DFT results

thallium actinium telluride (TlAcTe<sub>2</sub>) in No. 166 by r²SCAN+rVV10 → mass density 7.18 g/cm^3, E<sub>compound</sub> − E<sub>competing</sub> phases 23 meV/atom, atomization energy per atom 4.13 eV atom⁻¹